YZr3Rh4 (R-3m) / r2SCAN meta-GGA / field gradient Vzz (Y): -2.03 ×10²¹ V/m² / field gradient's asymmetry (Y): 0.00